Simulation summary

Within PBEsol ΔSCF on r²SCAN+rVV10 geometries, a surface As atom (bonded to 2 Ga, and to O of the adsorbate; 1.2 Å above the adsorbate-free surface's top heavy atom) beside intact adsorbed O2 on bare GaAs (110) substrate (adsorbed at an areal density of 0.74/nm²) (remark: its lab check passed, but had no case like this; its calibration, in a metal, may not carry over; a bond of the surface opens) is found to have a core-level As 3d5/2 binding energy (from the vacuum level of the adsorbate-free surface, calibrated to one measured line) of 46.49 eV.